Calculated properties

Crystal & Case & Theory & Remark & Decadic logarithm of the reactive sticking coefficient at 300 °C in the absence of blocking by the layer \\
\hline
elementary step MoO$_{2}$Cl$_{2}$* → MoOCl$_{2}$* + O* on NH-covered Mo(321) with 12.6 preadsorbed NH per nm² & 1.11 nm² cell & harmonic transition-state theory on RPBE//rev-vdW-DF2 & the barrier may be far too high, as the path may not begin at the reactant's lowest pose; the layer rearranges into a higher form than its reference, and a lower one may exist; the barrier may be far too high, as the top wasn't joined to the reactant; no saddle, as the path falls straight to the products; may be too fast, as any rise to the separated fragments isn't counted & 0.0 \\